Computed values

| Compound | Symmetry | Case | Method | Remark | Surface energy σ [J m⁻²] | measured |
|---|---|---|---|---|---|---|
| MgZnSe2 | P3m1 | (11-20) surface, 4.1 Å film | AM05 | - | 0.3 | - |
| CoB(001) surface | Pnma | 5.9 Å thick layer | DFT-PBE | - | 3.0 | - |
| Ca2Cu(010) surface | Pnma | 4.1 Å thick layer | PET-OMat-S (machine-learned potential) | - | 0.6 | - |
| ordered Cd0.5Zn0.5Te(11-20) surface | P3m1 | 9.0 Å thick layer | PET-OMAD-S (machine-learned potential) | - | 0.2 | - |
| Sc2GaN3(001) surface | I4/mmm | 6.6 Å thick layer | DFT-PBEsol | - | 1.1 | - |
| Na2PdC2(11-20) surface | P-3m1 | 6.7 Å thick layer | DFT (LDA) | doubtful: it includes the strain energy of another functional's geometry | 0.5 | - |
| ordered InP0.5As0.5(001) surface | P213 | 11.1 Å thick layer | DFT (r2SCAN) | - | 0.5 | - |
| TaW5(100) surface | P2/m | 10.9 Å thick layer | DFT (LDA) | - | 4.1 | - |
| RbYCdAs2(010) surface | Cmc21 | 22.5 Å thick layer | PET-OMat-S (machine-learned potential) | - | 0.7 | - |
| WMo | C2/m | (100) surface, 4.4 Å film | DFT (r2SCAN) | - | 3.1 | - |
| RuRhAl2(110) surface | P4/mmm | 10.5 Å thick layer | PW91 | doubtful: it includes the strain energy of another functional's geometry | 2.1 | - |
| Ti2PtNiSi2(010) surface | Pmc21 | 21.7 Å thick layer | DFT-PBE | - | 2.4 | - |
| Ga3PAsSb(11-20) surface | P3m1 | 6.1 Å thick layer | DFT-PBE | doubtful: it includes the strain energy of another functional's geometry | 0.5 | - |
| rock-salt SnSe | Fm-3m | (110) surface, 18.9 Å film | DFT (r2SCAN) | - | 0.3 | - |
| delafossite CuInO2 | R-3m | (11-20) surface, 6.7 Å film | vdW-DF-cx | doubtful: it includes the strain energy of another functional's geometry | 1.2 | - |
| AlBAs2(11-20) surface | R3m | 12.8 Å thick layer | PET-OMAD-S (machine-learned potential) | - | 0.6 | - |
| BeHgZnTe3(010) surface | Cm | 4.3 Å thick layer | PW91 | doubtful: it includes the strain energy of another functional's geometry | 0.2 | - |
| Na(0001) surface | P63/mmc | 12.4 Å thick layer | SevenNet-0 (machine-learned potential) | - | 0.1 | Na (bcc, Im-3m): mean surface energy 0.273 J/m² (polycrystal, ultrasonic measurement) |
| NbW | Cmmm | (100) surface, 8.0 Å film | WC | - | 3.7 | - |
| Ti3O5 | Cmcm | (001) surface, 9.9 Å film | DFT (r2SCAN) | doubtful: it includes the strain energy of another functional's geometry | 1.4 | - |
| TiPdSi2(010) surface | Pmc21 | 14.3 Å thick layer | PET-OMat-S (machine-learned potential) | - | 1.3 | - |
| Pb3CdS4 | R-3m | (11-20) surface, 8.2 Å film | DFT-PBEsol | - | 0.3 | - |
| vacancy-ordered double perovskite K2PtBr6 | Fm-3m | (111) surface, 12.2 Å film | PET-OMat-S (machine-learned potential) | - | 0.0 | - |
| MgWO4 | I41/amd | (110) surface, 4.8 Å film | DFT (LDA) | doubtful: it includes the strain energy of another functional's geometry | 0.8 | - |
| RbFe2As2(101) surface | I4/mmm | 3.6 Å thick layer | DFT-PBEsol | - | 1.0 | - |
| NiCu6 | C2/m | (100) surface, 8.3 Å film | DFT (r2SCAN) | - | 1.8 | - |
| rutile (TiO2) | - | (100) facet, 9.2 Å thick layer | r2SCAN+rVV10 | doubtful: it includes the strain energy of another functional's geometry | 1.2 | TiO2 (rutile, P42/mnm): mean surface energy 2.2 J/m² (calorimetry) |
| ordered Ga0.75Al0.25P0.5As0.5(010) surface | Cm | 3.9 Å thick layer | DFT-PBEsol | - | 0.6 | - |
| Zr2OsCu(110) surface | P4/mmm | 4.6 Å thick layer | DFT-PBE | - | 1.5 | - |
| ordered Ta0.5Nb0.5N(11-20) surface | P-6m2 | 7.4 Å thick layer | DFT-PBE | - | 2.9 | - |
| Ti3Nb2N5 | I4/mmm | (110) surface, 4.3 Å film | PET-OMAD-S (machine-learned potential) | - | 1.2 | - |
| SnSi2CGe2(010) surface | Imm2 | 7.8 Å thick layer | PET-OMAD-S (machine-learned potential) | - | 1.1 | - |